First-principles data

With r2SCAN, we obtain for a (010)-oriented Ti2GaSi3 surface [No. 38] (7.1 Å thick layer) a DOS within ~0.2 eV of E_F of 0.481 states/eV per atom.

With r2SCAN+rVV10, we obtain for CaAg4Zn2 [No. 139] a DOS within ~0.2 eV of E_F of 0.325 states/eV per atom.

Calculations on a (11-20)-oriented LaAuAs surface [No. 156] (8.8 Å thick layer) with MS-PBEl yield a DOS within ~0.2 eV of E_F of 0.395 states/eV per atom.

With r2SCAN, we obtain for Sr3BiS4 [I4/mmm] a DOS within ~0.2 eV of E_F of 0.124 states/eV per atom.